First-principles data

Calculations on orthorhombic GaAl4As5 (space group Imm2, #44) with PBE0@PBE yield a calculated E_gap of 2.64 eV. Calculations on tetragonal Ni3Cu2Al5 (space group P4/mmm, #123) (under uniaxial strain of -1.5% in the [110] direction) with DFT (PBE) yield a lattice parameter a of 2.881 angstrom, a cell length c of 15.08 angstrom, a ρ of 5.815 g/cm³, an average nearest-neighbor distance of 2.502 angstrom, a d_min(Cu–first shell) of 2.577 angstrom and a maximum first-shell bond length around copper of 3.039 angstrom.